Simulation summary

formula  case  theory  remark  result
gas-phase ion-pair formation e⁻ + SnCpCl3 → SnCl3⁻ + Cp⁺ + e⁻  -  PBE0-D3(BJ)//ωB97X-D3(BJ)  not checked against measurements  0 K thermochemical limit for the reaction 6.39 eV
CH₃C(CH)NC(CH₃)(O)NC(CH₂)CH₂* → CH₃C(CH)NC(CH₃)O* + CH₂C(CH₂)N* on Cu(111)  -  harmonic transition-state theory on optB88-vdW//rev-vdW-DF2  the same calculation in rev-vdW-DF2 missed its lab check on barriers  log10 of the forward rate constant in s⁻¹ at 200 °C 10.0; log10 of the forward rate constant in s⁻¹ at 300 °C 10.6; log10 of the forward rate constant in s⁻¹ at 400 °C 11.0; log10(k_rev/s⁻¹) at 300 °C, per site at unit coverages 5.8
OH-terminated amorphous InGaZnO₄ (6.9 OH/nm²)  reaction O-Ta(NtBu)(NEt2)2* + H2O → O-Ta(NtBu)(NEt2)(OH)* + HNEt2 (co-reactant's ligand exchange; following O-H* + Ta(NtBu)(NEt2)3 → O-Ta(NtBu)(NEt2)2* + HNEt2; the grafted Ta is bonded to two O of the surface), surface cell area 1.16 nm²  r2SCAN+rVV10  one patch of a glass that a learned potential made; the reference surface relaxed to a lower form  Bader charge on the reacting Ta atom in the transition state 2.71 e; Bader charge on the reacting N atom in the transition state -1.23 e; Bader charge on the reacting O atom in the transition state -1.22 e; Bader charge on the reacting H atom in the transition state 0.55 e
shorted MIM capacitor with a monoclinic (P21/c) ZrO₂(001) dielectric and W(110) electrodes  8 cation planes thick, clamped to the polar phase's lattice, twofold axis a along the polar phase's long axis, bcc W strained to fit the film, abrupt single-domain model  PBEsol on r2SCAN+rVV10 geometries  not checked against measurements  out-of-plane E-field magnitude inside the film 0.0 MV/cm
polar orthorhombic (Pca21) HfO₂ with Ce on 6.25% of the cation sites  (111) thin film, in-plane biaxial strain -1%, one Hf₃₀Ce₂O₆₄ quasirandom supercell, homogeneous ferroelectric switching along the polar/spacer layer-exchange path  r2SCAN+rVV10  not checked against measurements; another path to the same state is lower  transition-state energy for polarization switching, relative to the initial polar state 80.4 meV per formula unit
transformation of SiF₃(CH₂CH₂SiH₃) plus H₂O into SiH₃(CH₂CH₃) plus SiF₃(OH) under aqueous conditions  undissociated solutes at 1 mol L⁻¹ in pure water, no explicit solvent molecules  ωB97M-V/SMD//B3LYP-D4  checked against only a few measurements  free-energy change ΔG from reactants to products at 25 °C -92.7 kJ/mol; ΔE_elec of reaction -78.2 kJ/mol
the aqueous equilibrium [Sn(H2O)5]²⁺ + C2H4NO2⁻ ⇌ [Sn(C2H4NO2)(H2O)2]⁺ + 3 H2O  ligand, in any protonation state: glycinate  PBE0-D3(BJ)/SMD//B3LYP-D4 with no outer waters  the same calculation in ωB97M-V/SMD missed its lab check; the method's mean absolute error on like measurements is 8.8 log units  log10 of the complex formation constant at 25 °C 18.3
aqueous [AlF2(H2O)4]⁺  octahedral, singlet  ωB97M-V/SMD//B3LYP-D4 with no outer waters  -  bond order between aluminum and fluorine from Wiberg analysis 0.48; Al–O(H2O) WBI 0.33
reaction acac* + HI* → Hacac* + I* on Ru(0001)  Hacac: acetylacetone (enol), acac: acetylacetonate  RPBE//rev-vdW-DF2  a lower minimum lies just before the saddle  activation energy relative to the separately adsorbed reactants 0.11 eV
α-quartz SiO2(0001) with 9.7 geminal silanols per nm²  Cl atom (bonded to Ta; Cl-Ta 2.26 Å) of intact adsorbed TaCl5, coverage 0.70 per nm²  r2SCAN on r2SCAN+rVV10 geometries  -  Bader charge on Cl in the ground state -0.46 e; net Bader charge of the core-ionized chlorine atom, core-hole charge included 0.14 e; core-hole-induced increase in the adsorbate's Bader electron count (overestimates CT) 0.11
amorphous oxide with a metal composition of In:Ga:Zn = 3:1:1  Ga atom (bonded to 4 O; 3.12 Å from the defect) at interstitial H (charge +1; as a hydroxyl; nearest metals In at 2.6 Å, In at 2.7 Å, In at 2.8 Å, Ga at 2.8 Å and In at 3.0 Å)  LAK on r2SCAN geometries  such values missed their lab check; a learned potential made the glass  ⁷¹Ga QCC (C_Q) 10.6 MHz
first transition state in the aqueous cleavage of the Zn-O bond of Zn(OH)(H2O)2-OSn(OH)3 (a cluster model of an oxide of In, Ga, Zn or Sn, such as IGZO or ITO) by H3PO4  3 further explicit waters, etchant at 1 mol/L, a path on which the metal first binds the new group; at this point: Zn-O forms  ωB97M-V/SMD//B3LYP-D4  -  Wiberg bond index of the Zn–O bond to the leaving group 0.16; intrinsic atomic orbital (IAO) charge on the Zn center 1.57 e; leaving O atom charge (IAO) -0.98 e; Wiberg bond order (WBO) of the forming zinc–oxygen bond 0.03